Calculated properties

We ran HSE06+D3(BJ) on orthorhombic vanadium molybdenum sulfide (VMoS<sub>4</sub>) (space group Amm2) and found that its atomic volume is 16.2 Å3/atom.
When monoclinic calcium hafnium zirconium nitride (Ca<sub>3</sub>HfZr<sub>2</sub>N<sub>6</sub>) (space group C2/m) is calculated with DFT-HSE06, the atomic volume is 13.1 Å3/atom.
We ran PET-OMat-S (machine-learned potential) on MgZnSi2As4 (space group Pc) and found that its atomic volume is 23.2 Å3/atom.
We ran mBEEF on tetragonal RuRh<sub>2</sub>Pt intermetallic (space group I-4m2) (+0.5% uniaxial strain along [001]) and found that its atomic volume is 13.7 Å3/atom.